Calculated properties

Compound; System; Method; Remark; Result
α-cristobalite SiO2(101) (Si-H density 4.9 nm⁻²); "O atom (in HO2; bonded to H and O) of reacted O2 (turned into HO2 (with H from the slab, on Si)), surface concentration Γ = 0.61 nm⁻²"; r2SCAN+rVV10; other products may be lower; "d_O-H 0.97 Å; r(O-O) 1.47 Å; vertical distance above the highest heavy atom of the adsorbate-free surface 1.4 Å"
In-Ga-Zn oxide (amorphous, 5:1:6 metal atomic ratio); O atom (bonded to 2 In and 2 Zn at 1.92 to 2.31 Å), quenched structure 7, no defects; r2SCAN with semicore states; "such values missed their lab check; a learned potential made the glass"; C_Q (e²qQ/h) of ¹⁷O 2.70 MHz
4H-silicon carbide; pair made of As substituting for Si and P substituting for C, C at the h site, Si at the k site, total moment 0 μB for q = +2 and 1 μB for q = +1, metastable geometry for q = +2; HISS; "the same atoms are lower as another defect; one charge is never the lowest (negative U); the pair isn't bound at some charges; from an extrapolated curve; such barriers missed their lab check, and real ones can be far lower"; "classical electron-capture energy barrier from the crossing of the configuration-coordinate curves, initial charge +2 0.05 eV; nonradiative electron capture barrier in the Marcus approximation, charge state +2 before capture 0.00 eV; Marcus hole-capture barrier, q = +1 1.96 eV"
regular O atom near the interface of Al2O3 on cation-terminated In0.5Ga0.5As(001); 1.5 Å into the amorphous Al2O3 from interface 2, the lower cation-terminated (001) face of In0.5Ga0.5As against Al2O3, total charge +1, reaction: H in a bond of the channel → H on the interface's O; HSE06 + transition-state theory with a kT/h prefactor; "one path at one site in one model; the bonds that change differ from those named; not checked against measurements"; "base-10 logarithm of the zero-point-corrected forward rate in s⁻¹ at 125 °C 1.6; base-10 logarithm of the zero-point-corrected forward rate in s⁻¹ at 400 °C 6.4"